{"formula": "rhombohedral RbBiF6 (rubidium hexafluorobismuthate)", "sg": "No. 148", "case": "(11-20) surface plane, 7.8 Å thick film", "xc": "hybrid DFT (HSE06)", "ionization potential (IP) [eV]": 11.46}
{"formula": "triclinic SnPbSe2", "sg": "No. 2", "case": "neutral antisite lead on the tin sublattice (Pb_Sn) (site 1 of 2), 24-atom supercell, referenced to the pure elements", "xc": "DFT (r2SCAN)", "remark": "doubtful: the cells may differ in a second way, such as a distortion that only some of them made, so their differences needn't come from the stated change", "formation enthalpy [eV]": -0.61}
{"formula": "hexagonal CdPd3", "sg": "No. 194", "xc": "PET-MAD-S 1.6 (machine-learned potential)", "compression modulus [GPa]": 143}
{"formula": "Zr2PtGa2", "sg": "P4/mbm", "xc": "DFT-PBEsol", "remark": "without LO-TO splitting", "highest-frequency Γ mode without LO–TO splitting [cm^-1]": 276}
{"formula": "SnSi3O8", "sg": "C2", "case": "neutral O vacancy (site 1 of 4), 24-atom cell, from the pure elements", "xc": "r²SCAN+rVV10", "remark": "doubtful: it includes the strain energy of another functional's geometry", "formation enthalpy [eV]": 5.51}
{"formula": "orthorhombic AgC2N3 (silver dicyanamide)", "sg": "No. 62", "case": "arsenic on the carbon site (As_C) (site 2 of 2), 1 of 16 replaced", "xc": "DFT (r2SCAN)", "substitutional energy [eV]": 2.17}
{"formula": "monoclinic TiHfSe3Te", "sg": "No. 6", "case": "sheet, 2-layer-thick film", "xc": "DFT (r2SCAN)", "mean density of states in a window of roughly ±0.2 eV centred on E_F [states/eV per atom]": 0.204}
{"formula": "cubic Al7Ag", "sg": "No. 225", "case": "tin on the aluminum site (Sn_Al) (next to 2 Ag and 10 Al), 1 of 28 replaced", "xc": "DFT (r2SCAN)", "lattice parameter along the a axis [angstrom]": 8.075, "average nearest-neighbor distance at the 12-coordinate dopant site [angstrom]": 2.936, "atomic volume change ΔΩ/Ω_0 [%]": 2.112}